Calculated properties

When vysotskite (PdS) (P42/m) is calculated with CAM-B3LYP, the computed widest gap near the Fermi level is 3.433 eV and the computed gap between filled and empty levels is 3.433 eV. In experiments on PdS (P42/m), the band gap is 1.6 eV (approximate, n-type).

We ran HSEsol on a (010) slab of PbCdOCl2 (P21/c) (thickness t = 18.1 Å) and found that its ionization potential is 7.9 eV.

We ran HSE06 hybrid DFT on the (010) surface of Y6BiSe5 (C2/m) (6.1 Å film) and found that its computed band gap is 0.0 eV.

We ran PET-OMAD-S (machine-learned potential) on a neutral Hf-on-Nb antisite defect (Hf_{Nb}) (site 1 of 3) in HfNb5C4 (P-1) (supercell size: 30 atoms, reference: pure elements) and found that its formation energy is -0.3 eV.